r2SCAN predicts that a recoiling Sb atom in GaSb [F-43m] (bonded to 4 Ga, 144-atom cell at 0 K, kicked along [1 0.08 0.09], 55° from pointing at a bonded neighbour, on a line that passes 1.6 Å from the Ga atom 4.8 Å ahead, one trajectory after a recoil of 13.1 eV) (remark: not checked against measurements; the atoms were still rearranging at a trajectory's end) has a total formation energy of the relaxed residual defects of 1.40 eV.

HSE06 on r2SCAN geometries gives the P PKA in InP (indium monophosphide) [F-43m] (single 14.3 eV recoil along [-0.2 -1 -0.57] in a 144-atom cell at 0 K, 4-fold In coordination, launched 29° from the vector to a bonded neighbour, initial line of flight passing 1.2 Å from the In atom 2.2 Å ahead) (remark: not checked against measurements) a total formation energy of the relaxed residual defects of 5.45 eV.

PBEsol on r2SCAN geometries gives a recoiling Te atom in Sb2Te3 (tetradymite structure, bonded to 6 Sb, 140-atom cell at 0 K, at r2SCAN+rVV10's lattice, kicked about 3° off [11-20], 45° from pointing at a bonded neighbour, on a line that passes 0.2 Å from the Te atom 4.3 Å ahead, one trajectory after a recoil of 22.6 eV) (remark: not checked against measurements; may depend on the cell's size, as an interstitial ended nearer an image of its vacancy) a total formation energy of the relaxed residual defects of 3.65 eV.